DFT results

compound & symmetry & case & theory & remark & density of states within about 0.2 eV of the Fermi level [states/eV per atom] \\
\hline
HfTi$_{2}$MoN$_{4}$ (11$\bar{2}$0) surface & No. 164 & 5.9 Å film & HISS & doubtful: the cells may differ in a second way, such as a distortion that only some of them made, so their differences needn't come from the stated change & 0.280 \\